α-cristobalite SiO2(101) with 4.9 single silanols per nm², O atom (in C12H29HfO4; bonded to H, C and Hf; donating an H bond to O) of reacted Hf(OiPr)4 (turned into C12H29HfO4 (with H from the slab, on O)), coverage 0.61 per nm² | r2SCAN ΔSCF on r2SCAN+rVV10 geometries (remark: its lab check passed, but had no case like this; other products may be lower) | core-level O 1s binding energy (from the vacuum level of the adsorbate-free surface, calibrated to one measured line) 538.43 eV | core-level O 1s binding-energy shift (relative to the substrate's own line) 0.46 eV | initial-state part of the O 1s shift (relative to the substrate's own line) 0.52 eV | final-state (screening) part of the O 1s shift (relative to the substrate's own line) -0.06 eV
O interstitial in amorphous InGaZnO4, mean over sites | HSE06 (remark: a learned potential made the glass; not checked against measurements, and a related check on crystals missed) | transition level above valence band (0/-2) 1.48 eV
amorphous 1:1:4 indium-gallium-zinc oxide, Zn atom (bonded to 3 O; to 4 O without the defect; 3.33 Å from the defect) at an O vacancy holding one H (charge +1; as H on metal; the missing O was bonded to 4 Zn; nearest metals Zn at 2.1 Å, Zn at 2.3 Å, Zn at 2.4 Å, Zn at 2.6 Å and Zn at 3.3 Å) | r2SCAN (remark: not checked against measurements; a learned potential made the glass; includes a lasting rearrangement of the glass; without the cell's charged background, about 0.2 eV higher per unit of positive charge; with the core hole its sign may differ) | initial-state Zn 1s binding-energy shift (relative to its element's mean in the defect-free film) 1.03 eV | initial-state Zn 1s binding-energy shift (relative to the same atom without the defect) 1.10 eV
B2 RuAl (Pm-3m), (110) top surface, current in that plane and perpendicular to [001], single crystal with fully diffuse surfaces | r2SCAN + a Boltzmann size-effect model (remark: not checked against measurements; its bulk resistivity comes from a calculation that missed its lab check) | square-wire resistivity at 295 K (5 nm wide) 18.3 μΩ cm | square-wire resistivity at 295 K (10 nm wide) 12.4 μΩ cm | square-wire resistivity at 295 K (20 nm wide) 9.41 μΩ cm